TiHfCN [R3m], neutral C_N, 28-atom cell, chemical potentials of the pure elements by PET-MAD-S 1.6 (machine-learned potential) => E_f 1.81 eV
Mg₂SnGeO₆ [R3], neutral Va_Mg (site 1 of 2), 40-atom cell, chemical potentials of the pure elements by r2SCAN (remark: doubtful: it includes the strain energy of another functional's geometry) => E_f 9.48 eV